Simulation summary

compound; theory; remark; energy of the defect at the boundary minus that of the same defect in bulk IrAl [eV]
diffusion of the substitutional P–Al-vacancy pair along the Σ3 (112)[1-10] STGB of CsCl-type IrAl; RPBE; not checked against measurements; -0.78